HSE06 predicts that Ac<sub>2</sub>BaGe<sub>2</sub>O<sub>8</sub> (R-3m) has a computed band gap of 5.8 eV.
HSE06 predicts that Ga<sub>2</sub>NiZnS<sub>4</sub> (I-4) has a computed band gap of 0.9 eV.
r2SCAN gives L21 AlTaRu<sub>2</sub> a computed band gap of 0.0 eV.
r2SCAN+rVV10 predicts that Mn<sub>4</sub>KP<sub>3</sub> (P4/mmm) has a computed band gap of 0.3 eV.
r2SCAN+rVV10 gives W<sub>4</sub>K<sub>2</sub>O<sub>13</sub> (P-1) a computed band gap of 2.3 eV.
HSE06 predicts that TlBi2O4Br (P4/mmm) has a computed band gap of 2.3 eV.
HSE06 gives BiTlSe<sub>2</sub> (R-3m) a computed band gap of 0.5 eV.
HSE06 predicts that PtPdSe<sub>2</sub> (Pmna) has a computed band gap of 0.4 eV.
HSE06 predicts that Cu<sub>2</sub>SeS<sub>3</sub> (P2<sub>1</sub>) has a computed band gap of 0.0 eV.
r2SCAN gives LuCN<sub>2</sub>F (Pmmm) a computed band gap of 3.8 eV.
r2SCANh predicts that TiSrNa<sub>2</sub>O<sub>4</sub> (I-4) has a computed band gap of 4.8 eV.
HSE06 gives SbAs<sub>3</sub>Se<sub>6</sub> (P1) a computed band gap of 1.8 eV.